Crystal; Symmetry; Case; Functional; Remark; Result
vacant O site in amorphous In–Zn oxide (In:Zn = 1:2); -; averaged over sites; DD-PBE0 + transition-state theory with r2SCAN prefactors; "a learned potential made the glass; not checked against measurements"; "log10 of the lowest-barrier hop's rate per second (charge +2, the vacancy moves, at 100 °C) 6.0; log10 of the lowest-barrier hop's rate per second (charge +2, the vacancy moves, at 250 °C) 8.0; log10 of the lowest-barrier hop's rate per second (charge +2, the vacancy moves, at 400 °C) 9.2"
α-cristobalite SiO2(101) with a single-silanol density of 4.9 nm⁻²; -; "band of the Si-O stretch of OH bonded to Si (mixed with the bend of OH bonded to Si; motion of the slab's own bonds; the lower in wavenumber of 2 such; 2 modes per cell) at the reacting site before the step O-MoCl4* + BEt3 → O-MoEtCl3* + BEt2Cl (earlier: MoCl5 binds at O-H and loses Cl as HCl), 1.6 nm² supercell"; r2SCAN+rVV10; not checked against measurements; infrared intensity (per cell, field normal to the surface) 32 km/mol
conversion of adsorbed AlH(CH3)2Cl and adsorbed RuCl3 into adsorbed Ru(CH3)Cl3 and adsorbed AlH(CH3)Cl on Al/Ru-terminated RuAl(110); -; -; optB88-vdW//rev-vdW-DF2; "the same calculation in rev-vdW-DF2 missed its lab check; only an estimate, as no saddle converged"; activation barrier from the separately adsorbed reactants 0.35 eV
niobium diboride; No. 191; Os diffusion via vacancies, substituting for Nb, as a complex with a vacant Nb site; optB86b-vdW on r2SCAN geometries; not checked against measurements; solute-vacancy binding energy (positive if they attract) 0.06 eV